We ran GGA-PBEsol on Ga7AlP3As5 in Cm, monoclinic ((001)-plane biaxial strain: +0.8%) and found that its calculated energy gap is 0.8 eV. When PdRuSi2 in P21/m is calculated with optB88-vdW, the calculated energy gap is 0.0 eV. We ran GLLB-SC on monoclinic LiYO2 (under biaxial strain of +2.4% in the (001) plane, other dimensions fixed) and found that its calculated energy gap is 7.4 eV. When Mo2SSe3 in P-3m1, trigonal (P-3m1 atomic arrangement with 5% mixed pairs) is calculated with GFN1-xTB (tight binding) (remark: doubtful: it relaxed to a cell whose proportions differ from the given one's by over 8%), the calculated energy gap is 0.8 eV.